MACE-MPA-0+D3(BJ) (machine-learned potential) gives Zr2S3Se (P3m1) a volume per atom of 23.0 Å³ per atom.

DFT (PBEsol) gives Zn2HfSnO6 (R3) a volume per atom of 11.4 Å³ per atom.